Q: What does ωB97M-V//ωB97X-D3(BJ) give for the gas-phase dissociation CH2NMe2⁻ → CH3N(CH)CH3 + H⁻ (parent molecule: dimethylaminomethyl radical) (remark: not checked against measurements; the ion is at best metastable)?
A: The D(0 K) is 1.88 eV.

Q: What does ωB97M-V//ωB97X-D3(BJ) give for the gas-phase dissociation Mg(OMe)2⁻ → Mg(OMe) + OCH3⁻ (remark: not checked against measurements)?
A: The D(0 K) is 2.82 eV.

Task: estimate the ωB97M-V//ωB97X-D3(BJ) result for the gas-phase dissociation C2H3Cl⁺ → CHClCH + H⁺ (parent molecule: chloroethylene) (remark: not checked against measurements).
Answer: D(0 K) 8.49 eV

Task: estimate the ωB97M-V//ωB97X-D3(BJ) result for the gas-phase dissociation InCl(OMe)⁻ → In(OMe)⁻ + Cl (remark: not checked against measurements).
Answer: D(0 K) 4.88 eV

Q: What does ωB97M-V//ωB97X-D3(BJ) give for the gas-phase reaction ZrCl(OH)3⁻ → ZrCl(OH)2 + OH⁻ (remark: not checked against measurements; the ion is at best metastable; a dipole-bound anion wouldn't show in this basis)?
A: The D(0 K) is 3.65 eV.

Q: What does ωB97M-V//ωB97X-D3(BJ) give for the dissociation of gas-phase SiHFClI⁺ into SiFClI⁺ and H (remark: not checked against measurements)?
A: The D(0 K) is 1.82 eV.

Q: What does ωB97M-V//ωB97X-D3(BJ) give for the dissociation of InI3⁻ into InI2⁻ and I in the gas phase (remark: not checked against measurements)?
A: The D(0 K) is 1.66 eV.

Q: What does ωB97M-V//ωB97X-D3(BJ) give for the gas-phase dissociation B(O)H⁺ → BH⁺ + O (remark: not checked against measurements)?
A: The D(0 K) is 6.22 eV.

Q: What does ωB97M-V//ωB97X-D3(BJ) give for the gas-phase dissociation ZrCl3(OSiMe3)⁻ → ZrCl2(OSiMe3) + Cl⁻ (remark: not checked against measurements)?
A: The D(0 K) is 2.57 eV.

Q: What does ωB97M-V//ωB97X-D3(BJ) give for the gas-phase fragmentation pathway [CdS]⁻ → [S]⁻ + Cd (remark: not checked against measurements)?
A: The D(0 K) is 1.29 eV.

Task: estimate the ωB97M-V//ωB97X-D3(BJ) result for the gas-phase dissociation CaMe2⁻ → CaMe⁻ + CH3 (remark: not checked against measurements).
Answer: D(0 K) 1.88 eV

Q: What does ωB97M-V//ωB97X-D3(BJ) give for the gas-phase dissociation TaClBr3⁺ → TaClBr2 + Br⁺ (remark: not checked against measurements; a ground state's spin is unsure)?
A: The D(0 K) is 8.30 eV.

Q: What does ωB97M-V//ωB97X-D3(BJ) give for the gas-phase dissociation FeCp(CO)2⁻ → FeCp(CO)⁻ + CO (remark: not checked against measurements; the double hybrid and the other functionals disagree; spin-contaminated)?
A: The D(0 K) is 1.64 eV.

Q: What does ωB97M-V//ωB97X-D3(BJ) give for the dissociation of gas-phase WCl2Br2⁺ into WCl2Br⁺ and Br (remark: not checked against measurements; a ground state's spin is unsure)?
A: The D(0 K) is 3.23 eV.

Q: What does ωB97M-V//ωB97X-D3(BJ) give for the gas-phase dissociation MoCp(CO)(NO)⁻ → MoCp(CO)⁻ + NO (remark: not checked against measurements; far from the other functionals; a ground state's spin is unsure)?
A: The D(0 K) is 3.75 eV.

Task: estimate the ωB97M-V//ωB97X-D3(BJ) result for the unimolecular gas-phase decomposition of the rearranged CoCl2(OH) monocation to CoCl(OH)⁺ + Cl (remark: not checked against measurements; unsure, as CCSD(T) disagrees).
Answer: D(0 K) 1.66 eV

Task: estimate the ωB97M-V//ωB97X-D3(BJ) result for the gas-phase dissociation CoCl2(AsH3)⁺ → CoCl2⁺ + AsH3 (remark: not checked against measurements; a ground state's spin is unsure).
Answer: D(0 K) 1.96 eV

Q: What does ωB97M-V//ωB97X-D3(BJ) give for the dissociation of ZrCl(OH)⁻ into Zr(OH)⁻ and Cl in the gas phase (remark: not checked against measurements)?
A: The D(0 K) is 5.77 eV.

Q: What does ωB97M-V//ωB97X-D3(BJ) give for the gas-phase dissociation MoF5(SH)⁺ (rearranged) → MoF5 + SH⁺ (remark: not checked against measurements)?
A: The D(0 K) is 1.71 eV.

Q: What does ωB97M-V//ωB97X-D3(BJ) give for the gas-phase dissociation Mo(O)H2⁺ → Mo(O)H + H⁺ (remark: not checked against measurements)?
A: The D(0 K) is 8.10 eV.

Task: estimate the ωB97M-V//ωB97X-D3(BJ) result for the dissociation of gas-phase IrClBr2⁺ into IrClBr⁺ and Br (remark: not checked against measurements; a ground state's spin is unsure).
Answer: D(0 K) 2.29 eV

Task: estimate the ωB97M-V//ωB97X-D3(BJ) result for the gas-phase dissociation SnH(OH)3⁺ → SnH(OH)2 + OH⁺ (remark: not checked against measurements).
Answer: D(0 K) 6.51 eV

Q: What does ωB97M-V//ωB97X-D3(BJ) give for the gas-phase dissociation Sn(NMe2)⁻ → Sn + NMe2⁻ (remark: not checked against measurements; an atom's spin-orbit lowering may be too small)?
A: The D(0 K) is 2.63 eV.

Q: What does ωB97M-V//ωB97X-D3(BJ) give for the dissociation of gas-phase WOF2⁺ into WF2⁺ and O (remark: not checked against measurements)?
A: The D(0 K) is 6.66 eV.